DFT results

We ran PET-OMat-S (machine-learned potential) on orthorhombic Ta3SbSe16I2 [F222, orthorhombic] and found that its lowest optical-branch frequency at the BZ center (negative for an imaginary mode) is 27.02 cm^-1. When rutile ZnF2 [P42/mnm] is calculated with MACE-MPA-0 (machine-learned potential), the lowest optical-branch frequency at the BZ center (negative for an imaginary mode) is 79.18 cm^-1. We ran DFT (LDA) on an ultrathin sheet of GaBCO (keeping the AlBCO lattice) and found that its lowest optical-branch frequency at the BZ center (negative for an imaginary mode) is 123.0 cm^-1. When monoclinic Si [C2/m, monoclinic] (ε_biax = +1.6% in the (001) plane) is calculated with DFT-PBEsol, the lowest optical-branch frequency at the BZ center (negative for an imaginary mode) is 80.02 cm^-1. We ran PET-OMat-S (machine-learned potential) on Ti2GaAl [Cmmm] (+1.5% uniaxial strain along [010], other dimensions held) and found that its lowest optical-branch frequency at the BZ center (negative for an imaginary mode) is 123.5 cm^-1. We ran GFN1-xTB (tight binding) on tetragonal tin silicide SnSi5 [I-4m2, tetragonal] (keeping the GeSi5 lattice) and found that its lowest optical-branch frequency at the BZ center (negative for an imaginary mode) is 52.41 cm^-1. We ran PET-MAD-S 1.6 (machine-learned potential) on alpha-MoSi2 and found that its lowest optical-branch frequency at the BZ center (negative for an imaginary mode) is 270.2 cm^-1. When tetragonal tantalum hafnium carbide TaHfC2 [P4/mmm, tetragonal] (keeping the TaNbC2 lattice) is calculated with PET-OMat-S (machine-learned potential), the lowest optical-branch frequency at the BZ center (negative for an imaginary mode) is 168.8 cm^-1. We ran SevenNet-0 (machine-learned potential) on cubic NaTaO3 [Pm-3m, cubic] (ε_biax = +3% in the (001) plane) and found that its lowest optical-branch frequency at the BZ center (negative for an imaginary mode) is -210.6 cm^-1. When rhombohedral GaAlAsSb [R3m, rhombohedral] (ε_biax = +1% in the (0001) plane) is calculated with DFT-PBE, the lowest optical-branch frequency at the BZ center (negative for an imaginary mode) is 52.68 cm^-1. When tetragonal ScHF2 [P4/mmm, tetragonal] is calculated with DFT (LDA), the lowest optical-branch frequency at the BZ center (negative for an imaginary mode) is 87.96 cm^-1 and the mean clamped-ion dielectric constant is 2.906. We ran DFT-PBEsol on orthorhombic Al4PSb3 [Pmm2, orthorhombic] (ε_biax = -1% in the (001) plane) and found that its lowest optical-branch frequency at the BZ center (negative for an imaginary mode) is 54.27 cm^-1. We ran PET-MAD-S 1.6 (machine-learned potential) on Al2S3 [R-3c] (+3% biaxial strain in the (0001) plane, other dimensions held) and found that its lowest optical-branch frequency at the BZ center (negative for an imaginary mode) is 154.5 cm^-1. When CsBiMo2O8 [P-3m1] is calculated with DFT-PBEsol, the lowest optical-branch frequency at the BZ center (negative for an imaginary mode) is 23.54 cm^-1. We ran PBE+D3(BJ) on In4Te2SeS [Cm] and found that its lowest optical-branch frequency at the BZ center (negative for an imaginary mode) is 34.62 cm^-1. We ran DFT-PBE on rhombohedral indium aluminum oxide InAlO3 [R-3c, rhombohedral] and found that its lowest optical-branch frequency at the BZ center (negative for an imaginary mode) is -137.9 cm^-1, its mean clamped-ion dielectric constant is 4.571 and its direction-averaged n(0) is 2.138. When rhombohedral rhodium sulfide Rh2S3 [R-3c, rhombohedral] (under an applied pressure of 1.5 GPa) is calculated with DFT-r2SCAN, the lowest optical-branch frequency at the BZ center (negative for an imaginary mode) is 160.4 cm^-1. When orthorhombic SnSi2Ge3 [Imm2, orthorhombic] ([010] axis strained by -3%, remaining dimensions unchanged) is calculated with SevenNet-l3i5 (machine-learned potential), the lowest optical-branch frequency at the BZ center (negative for an imaginary mode) is 72.87 cm^-1. We ran SevenNet-l3i5+D3(BJ) (machine-learned potential) on trigonal lithium calcium gallium arsenide LiCaGaAs2 [P3m1, trigonal] (ε_biax = -3.6% in the (0001) plane) and found that its lowest optical-branch frequency at the BZ center (negative for an imaginary mode) is 81.21 cm^-1. We ran DFT-PBEsol on SnZrO3 [R3m] (-1% biaxial strain in the (0001) plane) and found that its lowest optical-branch frequency at the BZ center (negative for an imaginary mode) is 139.0 cm^-1, its mean clamped-ion dielectric constant is 5.968, its direction-averaged n(0) is 2.443 and its Δn (ne − no) is -0.099. When rhombohedral Mg2ZrGeO6 [R3, rhombohedral] is calculated with DFT-PBE, the lowest optical-branch frequency at the BZ center (negative for an imaginary mode) is 196.7 cm^-1, the mean clamped-ion dielectric constant is 4.054, the direction-averaged n(0) is 2.014 and the Δn (ne − no) is 0.030. We ran PBE+D3(BJ) on In2SeS [P-6m2] and found that its lowest optical-branch frequency at the BZ center (negative for an imaginary mode) is 18.90 cm^-1. We ran PET-MAD-S 1.6 (machine-learned potential) on Ba2Hf2P3Br3 [P-6m2] and found that its lowest optical-branch frequency at the BZ center (negative for an imaginary mode) is -54.97 cm^-1. When orthorhombic Ni3Au2Cd3 intermetallic [Pmmm, orthorhombic] is calculated with DFT-PBE, the lowest optical-branch frequency at the BZ center (negative for an imaginary mode) is 56.29 cm^-1.